GeSiO4 (space group P2_1), (001) biaxial strain, ε = -0.75% / PBE / strain energy per atom: 0.501 meV atom⁻¹ / average in-plane stress (tensile positive): -0.393 GPa
fluorite-type CoSi2 (space group Fm-3m) / r2SCAN / mean density of states in a window of roughly ±0.2 eV centred on EF: 0.324 states/eV per atom / avg. Fermi velocity vF: 7.866 10⁵ m/s
LiZn2O3 (space group C2/c) / r2SCAN (remark: doubtful) / mean density of states in a window of roughly ±0.4 eV centred on EF: 0.574 states/eV per atom
B2 TiRu (space group Pm-3m) / PBEsol / calculated density: 8.764 g/cm^3 / mean nearest-neighbour distance: 2.637 Å / a-axis length: 3.045 Å / avg. NN distance at the Ti site (8 neighbors): 2.637 Å; vs measured: a = 3.06 Å (CsCl type)